Calculated properties

CdHg2ZnTe2S2 [Amm2] was studied in PBEsol+U (remark: doubtful: it includes the strain energy of another functional's geometry), where its excess enthalpy over a mechanical mixture of Amm2 CdHg2ZnTe4 and Amm2 CdHg2ZnS4 equals 42.16 meV per atom.